Simulation summary

[rev-vdW-DF2] C(CH3)(O)CHCCHCH ring adsorbed on Rh(100): shortest O-Rh distance (adsorbate O, surface Rh) = 2.09 Å, shortest C-Rh distance (adsorbate C, surface Rh) = 2.05 Å, maximum C–C bond distance in the adsorbate = 1.55 Å, C–O bond length in the adsorbate = 1.48 Å